We ran DFT (r2SCAN) on S at an interstitial site (S_i) in RhSi (rhodium silicide) (space group #62) (most favorable site, S coordination: 1 Si + 3 Rh, host Si off-lattice) (remark: rough, from a coarse k-mesh) and found that its defect relaxation volume is 21.4 Å3.
We ran DD-r2SCAN on a Pt–Bi defect pair (Pt_Si–Bi_Si) in c-silicon (most stable geometry for each charge state) (remark: the spin is unsure) and found that its defect relaxation volume for q = 0 is 14.2 Å3, its biaxial strain coefficient of the defect formation energy ((001) plane, tensile positive), lowest value over all orientations, charge state 0 is -198 meV/%, its upper bound over defect orientations of the formation energy change per unit tensile biaxial strain in the (001) plane, defect charge 0 is -47 meV/%, its rate of change of the formation energy with uniaxial-stress tensile strain along [110], q = 0, lowest value over orientations is -155 meV/% and its rate of change of the formation energy with uniaxial-stress tensile strain along [110], q = 0, highest value over orientations is 11 meV/%.
When P on Si's site next to Ti on Si's site in 4H-SiC (space group P63mc) (in its lowest form at each charge) is calculated with DD-r2SCAN (remark: not checked against measurements), the Ω_rel for q = +1 with EF at the valence-band maximum is 2.6 Å3, the relaxation volume of the defect with charge +1, electron chemical potential at the CBM is 3.0 Å3, the change in formation energy per unit tensile biaxial strain in the (001) plane for charge state +1 with the Fermi level at the valence band maximum is -149 meV/%, the strain derivative of the defect formation energy for uniaxial stress along [100] (tensile strain positive), charge state +1, EF at the VBM, minimum over defect orientations is -79 meV/% and the max. dE_f/dε over orientations (uniaxial stress ∥ [100], tensile ε > 0, q = +1, EF = E_VBM) is -46 meV/%.
When He at a vacancy trap on the N sublattice of Ta2N (ditantalum nitride) (space group #162) (energetically most favorable N site, He adjacent to 3 Ta) is calculated with DFT (r2SCAN) (remark: rough, from a coarse k-mesh), the defect relaxation volume is 2.6 Å3.
When a Sn–B defect pair (Sn_C–B_C) in C (carbon) (space group #227) (most stable geometry for each charge state) is calculated with hybrid DFT (HSE06) (remark: the pair may not be bound), the Ω_rel for q = -1 with EF at the valence-band maximum is 18.0 Å3, the relaxation volume of the defect with charge -1, electron chemical potential at the CBM is 17.2 Å3, the change in formation energy per unit tensile biaxial strain in the (001) plane for charge state -1 with the Fermi level at the valence band maximum is -932 meV/%, the strain derivative of the defect formation energy for uniaxial stress along [110] (tensile strain positive), charge state -1, EF at the VBM, minimum over defect orientations is -464 meV/% and the max. dE_f/dε over orientations (uniaxial stress ∥ [110], tensile ε > 0, q = -1, EF = E_VBM) is -459 meV/%.
We ran DFT (r2SCAN) on vacancy-trapped iodine in Pd (palladium) (space group #225) (iodine with 12 Pd in its first coordination shell) (remark: run without spin, though r2SCAN would give the crystal moments; rough, from a coarse k-mesh) and found that its defect relaxation volume is 7.4 Å3.
When a Ga–F defect pair (Ga_Ge–F_O) in rutile germania (most stable geometry for each charge state) is calculated with DFT (r2SCAN) (remark: not checked against measurements), the defect relaxation volume for q = 0 is 3.6 Å3, the rate of change of formation energy with (001) in-plane biaxial tensile strain at charge 0 is -66 meV/% and the strain derivative of the defect formation energy under uniaxial tension along [100], charge state 0 is -18 meV/%.
We ran DD-r2SCAN on Cu on Zn's site next to In on Zn's site in wurtzite ZnO (space group P63mc) (in its lowest form at each charge) (remark: not checked against measurements) and found that its Ω_rel for q = +1 with EF at the valence-band maximum is 8.0 Å3, its relaxation volume of the defect with charge +1, electron chemical potential at the CBM is 10.4 Å3, its change in formation energy per unit tensile biaxial strain in the (001) plane for charge state +1 with the Fermi level at the valence band maximum is -126 meV/%, its strain derivative of the defect formation energy for uniaxial stress along [100] (tensile strain positive), charge state +1, EF at the VBM, minimum over defect orientations is -54 meV/% and its max. dE_f/dε over orientations (uniaxial stress ∥ [100], tensile ε > 0, q = +1, EF = E_VBM) is -23 meV/%.
We ran hybrid DFT (HSE06) on a Sr–N defect pair (Sr_Hf–N_O) in HfO2 (hafnia) (space group #29) (most stable geometry for each charge state) (remark: not checked against measurements) and found that its Ω_rel for q = +1 with EF at the valence-band maximum is 18.3 Å3, its relaxation volume of the defect with charge +1, electron chemical potential at the CBM is 19.7 Å3, its change in formation energy per unit tensile biaxial strain in the (001) plane for charge state +1 with the Fermi level at the valence band maximum is -396 meV/% and its rate of change of formation energy with axial tensile strain, stress applied along [100] only, charge +1, electron chemical potential at the valence band maximum is -62 meV/%.
We ran hybrid DFT (HSE06) on a H–Hf defect pair (H_i–Hf_Y) in cubic yttria (space group #206) (most stable geometry for each charge state) (remark: not checked against measurements) and found that its defect relaxation volume for q = 0 is -4.8 Å3, its biaxial strain coefficient of the defect formation energy ((001) plane, tensile positive), lowest value over all orientations, charge state 0 is 37 meV/%, its upper bound over defect orientations of the formation energy change per unit tensile biaxial strain in the (001) plane, defect charge 0 is 52 meV/%, its rate of change of the formation energy with uniaxial-stress tensile strain along [110], q = 0, lowest value over orientations is -3 meV/% and its rate of change of the formation energy with uniaxial-stress tensile strain along [110], q = 0, highest value over orientations is 40 meV/%.
We ran DFT (r2SCAN) on Br at a vacancy trap on the Al sublattice of RhAl (rhodium aluminide) (space group #221) (Br with 8 Rh and 6 Al neighbors) (remark: rough, from a coarse k-mesh) and found that its defect relaxation volume is 10.4 Å3.
When a Na–S defect pair (Na_i–S_O) in α-quartz silica (space group #154) (most stable geometry for each charge state) is calculated with hybrid DFT (HSE06) (remark: depends on the cell's size; not checked against measurements), the Ω_rel for q = -1 with EF at the valence-band maximum is 42.9 Å3, the relaxation volume of the defect with charge -1, electron chemical potential at the CBM is 26.0 Å3, the change in formation energy per unit tensile biaxial strain in the (001) plane for charge state -1 with the Fermi level at the valence band maximum is -136 meV/%, the strain derivative of the defect formation energy for uniaxial stress along [100] (tensile strain positive), charge state -1, EF at the VBM, minimum over defect orientations is -100 meV/% and the max. dE_f/dε over orientations (uniaxial stress ∥ [100], tensile ε > 0, q = -1, EF = E_VBM) is -28 meV/%.
When a Cl substitutional on Te (Cl_Te) in zincblende zinc telluride (most stable geometry for each charge state) is calculated with DFT (r2SCAN) (remark: not checked against measurements), the Ω_rel for q = +1 with EF at the valence-band maximum is 2.0 Å3, the relaxation volume of the defect with charge +1, electron chemical potential at the CBM is 18.1 Å3, the change in formation energy per unit tensile biaxial strain in the (001) plane for charge state +1 with the Fermi level at the valence band maximum is -6 meV/%, the strain derivative of the defect formation energy for uniaxial stress along [110] (tensile strain positive), charge state +1, EF at the VBM, minimum over defect orientations is -12 meV/% and the max. dE_f/dε over orientations (uniaxial stress ∥ [110], tensile ε > 0, q = +1, EF = E_VBM) is 6 meV/%.
We ran DFT (r2SCAN) on S migration by the interstitial mechanism in IrSi (space group Pnma) (on the way S takes a site of Si and pushes that atom out, at the highest saddle for diffusion within the (100) plane, S next to 3 Si and 2 Ir, host Si displaced off the lattice sites) (remark: rough, from a coarse k-mesh) and found that its defect relaxation volume is 17.5 Å3.
When interstitial Sb in MgO (space group Fm-3m) (in the lowest form on its migration path) is calculated with DFT (r2SCAN) (remark: not checked against measurements), the Ω_rel for q = -1 with EF at the valence-band maximum is 53.1 Å3 and the relaxation volume of the defect with charge -1, electron chemical potential at the CBM is 43.3 Å3.
We ran DFT (r2SCAN) on interstitial Ar in ZrN (space group Fm-3m) (most stable site, Ar takes a site of N and pushes that atom out, Ar next to 4 N and 6 Zr, host N displaced off the lattice sites) (remark: rough, from a coarse k-mesh) and found that its defect relaxation volume is 24.9 Å3.
When an Y–Ta defect pair (Y_Zr–Ta_Hf) in ordered Hf0.5Zr0.5O2 (space group #7) (atomically ordered alloy, global-minimum geometry for each charge state q) is calculated with hybrid DFT (HSE06) (remark: not checked against measurements), the defect relaxation volume for q = 0 is 3.2 Å3, the rate of change of formation energy with (001) in-plane biaxial tensile strain at charge 0 is -55 meV/% and the strain derivative of the defect formation energy under uniaxial tension along [100], charge state 0 is -19 meV/%.
We ran DD-r2SCAN on a W substitutional on Ga (W_Ga) in zincblende gallium arsenide (space group #216) (most stable geometry for each charge state) and found that its Ω_rel for q = +1 with EF at the valence-band maximum is 5.5 Å3, its relaxation volume of the defect with charge +1, electron chemical potential at the CBM is 23.7 Å3, its change in formation energy per unit tensile biaxial strain in the (001) plane for charge state +1 with the Fermi level at the valence band maximum is -29 meV/% and its rate of change of formation energy with axial tensile strain, stress applied along [110] only, charge +1, electron chemical potential at the valence band maximum is -14 meV/%.
When a Mn-vacancy complex (V_Ni–Mn_Ni) in fcc nickel (in the energetically most favorable arrangement on its migration route) is calculated with DFT (PBEsol) (remark: a rival form or path lies close; the same calculation in RPBE missed its lab check), the defect relaxation volume is -2.0 Å3.
We ran DFT (r2SCAN) on I at an interstitial site (I_i) in Pt (platinum) (space group #225) (alternative low-energy site, I coordinated by 6 Pt, 1.97 Å from the nearest ideal Pt position) (remark: run without spin, though r2SCAN would give the crystal moments; rough, from a coarse k-mesh) and found that its defect relaxation volume is 38.2 Å3.
We ran hybrid DFT (HSE06) on interstitial C in cubic Sc2O3 (space group Ia-3) (in the lowest form on its migration path) (remark: a rival form or path lies close; not checked against measurements) and found that its Ω_rel for q = -2 with EF at the valence-band maximum is 11.8 Å3 and its relaxation volume of the defect with charge -2, electron chemical potential at the CBM is 9.2 Å3.
We ran DFT (PBEsol) on Mn at an interstitial site (Mn_i) in zincblende Si0.5Ge0.5 (ordered phase of the alloy, lowest-energy point on the hopping path) (remark: not checked against measurements) and found that its defect relaxation volume for q = 0 is 2.8 Å3.
When a Cu–Ca defect pair (Cu_i–Ca_Al) in alpha-aluminum oxide (space group #167) (most stable geometry for each charge state) is calculated with DFT (r2SCAN) (remark: not checked against measurements), the Ω_rel for q = +1 with EF at the valence-band maximum is 23.6 Å3 and the relaxation volume of the defect with charge +1, electron chemical potential at the CBM is 31.6 Å3.
When a H–Zn defect pair (H_i–Zn_Sn) in rutile tin dioxide (most stable geometry for each charge state) is calculated with DFT (r2SCAN) (remark: not checked against measurements), the Ω_rel for q = -1 with EF at the valence-band maximum is 2.9 Å3, the relaxation volume of the defect with charge -1, electron chemical potential at the CBM is -5.7 Å3, the change in formation energy per unit tensile biaxial strain in the (001) plane for charge state -1 with the Fermi level at the valence band maximum is -78 meV/%, the strain derivative of the defect formation energy for uniaxial stress along [100] (tensile strain positive), charge state -1, EF at the VBM, minimum over defect orientations is -22 meV/% and the max. dE_f/dε over orientations (uniaxial stress ∥ [100], tensile ε > 0, q = -1, EF = E_VBM) is -9 meV/%.
When a Mo–Al defect pair (Mo_In–Al_In) in bixbyite indium(III) oxide (space group #206) (most stable geometry for each charge state) is calculated with hybrid DFT (HSE06) (remark: an unsure charge correction; not checked against measurements), the Ω_rel for q = +3 with EF at the valence-band maximum is -9.3 Å3 and the relaxation volume of the defect with charge +3, electron chemical potential at the CBM is 8.5 Å3.
When Cr on Al's site in rhombohedral LaAlO3 (space group R-3c) (in its lowest form at each charge) is calculated with hybrid DFT (HSE06) (remark: rough, as the host's stress is far from linear; not checked against measurements), the Ω_rel for q = +1 with EF at the valence-band maximum is 1.8 Å3 and the relaxation volume of the defect with charge +1, electron chemical potential at the CBM is 0.3 Å3.
We ran hybrid DFT (HSE06) on S at an interstitial site (S_i) in anatase (titanium dioxide) (in the energetically most favorable arrangement on its migration route) (remark: not checked against measurements) and found that its Ω_rel for q = +2 with EF at the valence-band maximum is 12.9 Å3 and its relaxation volume of the defect with charge +2, electron chemical potential at the CBM is 12.5 Å3.
We ran hybrid DFT (HSE06) on a silicon–oxygen divacancy (V_Si–V_O) in sinoite (disilicon dinitride oxide) (most stable geometry for each charge state) (remark: not checked against measurements) and found that its Ω_rel for q = -2 with EF at the valence-band maximum is 11.2 Å3, its relaxation volume of the defect with charge -2, electron chemical potential at the CBM is -7.4 Å3, its change in formation energy per unit tensile biaxial strain in the (001) plane for charge state -2 with the Fermi level at the valence band maximum is -124 meV/% and its rate of change of formation energy with axial tensile strain, stress applied along [100] only, charge -2, electron chemical potential at the valence band maximum is -2 meV/%.
We ran DD-r2SCAN on a Be–Li defect pair (Be_i–Li_Ga) in wurtzite gallium nitride (most stable geometry for each charge state) (remark: not checked against measurements) and found that its Ω_rel for q = +1 with EF at the valence-band maximum is 2.5 Å3, its relaxation volume of the defect with charge +1, electron chemical potential at the CBM is 8.5 Å3, its change in formation energy per unit tensile biaxial strain in the (001) plane for charge state +1 with the Fermi level at the valence band maximum is -80 meV/%, its strain derivative of the defect formation energy for uniaxial stress along [100] (tensile strain positive), charge state +1, EF at the VBM, minimum over defect orientations is -46 meV/% and its max. dE_f/dε over orientations (uniaxial stress ∥ [100], tensile ε > 0, q = +1, EF = E_VBM) is 12 meV/%.
We ran DFT (r2SCAN) on P trapped at a vacancy of C in Ti2AlC (space group P63/mmc) (P next to 6 Ti) (remark: rough, from a coarse k-mesh) and found that its defect relaxation volume is 8.6 Å3.
When a Be–As defect pair (Be_B–As_B) in cubic boron arsenide (space group #216) (most stable geometry for each charge state) is calculated with hybrid DFT (HSE06) (remark: not checked against measurements), the defect relaxation volume for q = 0 is 22.5 Å3, the biaxial strain coefficient of the defect formation energy ((001) plane, tensile positive), lowest value over all orientations, charge state 0 is -318 meV/%, the upper bound over defect orientations of the formation energy change per unit tensile biaxial strain in the (001) plane, defect charge 0 is -299 meV/%, the rate of change of the formation energy with uniaxial-stress tensile strain along [110], q = 0, lowest value over orientations is -166 meV/% and the rate of change of the formation energy with uniaxial-stress tensile strain along [110], q = 0, highest value over orientations is -128 meV/%.
We ran DFT (r2SCAN) on Mg on Si's site next to Ti on Si's site in beta-Si3N4 (space group P63/m) (in its lowest form at each charge) (remark: not checked against measurements) and found that its Ω_rel for q = -1 with EF at the valence-band maximum is 16.9 Å3 and its relaxation volume of the defect with charge -1, electron chemical potential at the CBM is 14.5 Å3.